Formula; Symmetry; Case; experiment; Theory; Vacuum work function [eV]
dinickel silicide (Ni₂Si); No. 139; (310) face, no spin; Ni2Si (Pnma): work function = 4.94 eV; r2SCAN; 4.85